Computed values

We ran DFT-r2SCAN on a (010)-oriented monoclinic Ga₃Al₂N₂Sb₃ surface (space group No. 8) (t_film = 5.7 Å) and found that its ionization energy is 5.13 eV.
We ran DFT-r2SCAN on a neutral N interstitial (Nᵢ) in monoclinic Cu₅Si₂S₇ (space group No. 5) (28-site supercell) and found that its D(E) averaged from about 0.4 eV below to about 0.4 eV above EF is 0.371 states/eV per atom.
When monoclinic CoPt₇Ge₄ (space group No. 6) is calculated with PET-OMat-S (machine-learned potential), the incompressibility is 157 GPa.
When a (101̄0)-oriented trigonal BaSr surface (space group No. 164) (t_film = 14.7 Å) is calculated with r²SCAN+SOC, the work function φ is 2.37 eV.
We ran PET-OMAD-S (machine-learned potential) on K4Pt2Te3Se (space group Cm) and found that its volume per atom is 30.5 Å³/atom.
We ran DFT-PBEsol on neutral Ag on the Co site (Ag_Co) in tetragonal Ti₄CoAg (space group No. 123) (pure-element reservoirs, 24-atom supercell) and found that its ΔEf is 1.53 eV.
When monoclinic Ti₇Fe₅Co (space group No. 8) is calculated with EAM (force field), the volume per atom is 14.4 Å³/atom.
We ran rVV10 on a neutral Hf vacancy (next to 3 S) in Hf3SSeTe4 (space group P3m1) (36-atom cell, from the pure elements) (remark: doubtful: the cell, or its vacuum, may be too small for this result) and found that its ΔEf is 4.22 eV.
We ran PBEsol+SOC on a (100)-oriented tetragonal MnNi₃ surface (space group No. 139) (t_film = 3.5 Å) (remark: not the ground state) and found that its net magnetic moment μ is 1.48 μ_B/atom.
We ran r²SCAN+D3(BJ) on Be on the Si site (Be_Si) in orthorhombic SiSe₂ (sublattice concentration 1/12) and found that its computed largest energy gap near the Fermi level is 1.961 eV and its computed energy gap between occupied and unoccupied states is 0.000 eV. Measurements on undoped SiSe2 (phase not stated) find a band gap of 2.4 eV.
When the (11-20) surface of Na2Li2SrP2 (space group R-3m) (8.8 Å film) is calculated with r²SCAN+D3(BJ)-ATM, the surface energy per unit area is 0.85 J/m².
When a (010)-oriented monoclinic LaInO₃ surface (space group No. 11) (t_film = 4.1 Å) is calculated with HISS+SOC, the computed bandgap is 4.81 eV.
When In substituting for Ge in Co2AlGe (space group P4/mmm) (1 in 8) is calculated with DFT (LDA), the DOS spin polarization near EF is 0.62 %, the net magnetic moment of the simulation cell (spin only) is 6.484 Bohr magnetons and the maximum local spin moment is 0.455 Bohr magnetons.
We ran DFT-HSE06 on Pt on the Au site (Pt_Au) (site 1 of 3) in tetragonal La₂Au₄Al₃Si (space group No. 115) (sublattice concentration 1/16) and found that its D(E) averaged from about 0.4 eV below to about 0.4 eV above EF is 0.408 states/eV per atom.
We ran optPBE-vdW on monoclinic Sn₃Ge₆Si (space group No. 8) and found that its D(E) averaged from about 0.4 eV below to about 0.4 eV above EF is 0.076 states/eV per atom.
When the neutral Hf vacancy (V_Hf) (site 1 of 2) in monoclinic Hf₄Nb₂C₃N₃ (space group No. 10) (pure-element reservoirs, 24-atom supercell) is calculated with DFT-HSE06 (remark: doubtful: it includes the strain energy of another functional's geometry), the ΔEf is 5.30 eV.
We ran DFT-HSE06 on Sc on the Y site (Sc_Y) (next to 1 Sn, 6 Y and 7 Zn) in orthorhombic Y₆Zn₅Sn (space group No. 71) (16.7% Sc-doped) and found that its D(E) averaged from about 0.4 eV below to about 0.4 eV above EF is 0.531 states/eV per atom.
When rhombohedral Pd₆Al (space group No. 148) is calculated with EAM (force field), the incompressibility is 165 GPa.
When a (010)-oriented monoclinic Ga₂Al₃AsSb₄ surface (space group No. 8) (t_film = 6.4 Å) is calculated with DFT (LDA), the computed min. direct gap is 0.388 eV.
When a (110)-oriented tetragonal Mg₅Zr₄ surface (space group No. 139) (t_film = 13.9 Å) is calculated with DFT-r2SCAN, the work function φ is 3.74 eV.
We ran DFT-r2SCAN on Al on the Ni site (Al_Ni) in tetragonal ZrNi₂Si₂ (space group No. 139) (sublattice concentration 1/10) and found that its ΔE_sub is 0.85 eV.
We ran SevenNet-0 (machine-learned potential) on the neutral Ga vacancy (V_Ga) (site 5 of 6) in orthorhombic Ga₆AlP₄As₃ (space group No. 44) (pure-element reservoirs, 28-atom supercell) and found that its ΔEf is 2.53 eV.
When tetragonal Ti₂Ir₂Co₂ZnIn (space group No. 115) is calculated with DFT-r2SCAN, the D(E) averaged from about 0.4 eV below to about 0.4 eV above EF is 0.403 states/eV per atom, the DOS spin polarization near EF is 31.63 % and the maximum local spin moment is 1.249 Bohr magnetons.
We ran optB88-vdW on a (101̄1)-oriented rhombohedral IrRh₂In₄ surface (space group No. 166) (t_film = 3.8 Å) (remark: doubtful: it includes the strain energy of another functional's geometry) and found that its surface energy per unit area is 1.28 J/m².